{"compound": "polar o-Hf0.5Zr0.5O2(001) (space group Pca2_1) between HfN(001) electrodes in short circuit", "system": "8 cation planes thick, ordered alloy, rock-salt HfN strained to fit the film, abrupt single-domain model, polarization counted from cubic fluorite, at the interface that the polarization points away from", "method": "r2SCAN+rVV10", "remark": "not checked against measurements; the film became distorted at an interface; the film reconstructed here", "area-normalised count of contacts from film oxygen to electrode hafnium [per nm²]": 9.5, "minimum d(O–Hf) across the interface (film O, electrode Hf) [Å]": 2.10, "mean contact distance d(O_film–Hf_electrode) [Å]": 2.11, "area-normalised count of contacts from film zirconium to electrode nitrogen [per nm²]": 1.9, "minimum d(Zr–N) across the interface (film Zr, electrode N) [Å]": 2.33, "mean contact distance d(Zr_film–N_electrode) [Å]": 2.33}